Computed values

compound & space group & system & functional & remark & result \\
\hline
intermetallic CrRu$_2$ & Pnma & (1 0 0) surface plane, 5.1 Å film & PBEsol & - & surface formation energy 3.21 J m⁻² \\
KVCl$_6$ (potassium vanadium chloride) & F$\bar{4}$3m & - & PBEsol & doubtful & m$_e$* 1.56 m_0 \\
intermetallic CaScTiPt$_2$ & I$\bar{4}$m2 & - & r2SCAN-L & - & electronic DOS in a window of about ±0.2 eV centered on the Fermi energy 0.864 states/eV per atom \\
intermetallic Ta$_6$RhNi & Pm$\bar{3}$ & - & r²SCAN & - & bulk elastic modulus 226 GPa \\
intermetallic Pd$_3$Au$_2$Al & C2/m & neutral Au-site vacancy ($\mathrm{V_{Au}}$) (site 3 of 3), 36-atom cell, from the pure elements & HSE06 & doubtful: it includes the strain energy of another functional's geometry & defect formation energy 1.23 eV \\
intermetallic Ba$_7$Al$_{13}$ & P$\bar{3}$m1 & Ga dopant on an Al site ($\mathrm{Ga_{Al}}$) (6-fold site), 1 in 26 & PET-MAD-S 1.6 (machine-learned potential) & - & substitution energy -0.28 eV \\
Ba$_3$As$_2$P & P$\bar{6}$2m & neutral P-site vacancy ($\mathrm{V_{P}}$), 36-atom cell, from the pure elements & r2SCAN+D4 & - & defect formation energy 2.28 eV \\
intermetallic MgNi$_2$ & Fd$\bar{3}$m & Co dopant on a Ni site ($\mathrm{Co_{Ni}}$), 1 in 16 & r²SCAN & - & electronic DOS in a window of about ±0.4 eV centered on the Fermi energy 0.828 states/eV per atom; degree of spin polarisation around E$_F$ -26.94 %; maximum local spin moment 1.774 μB \\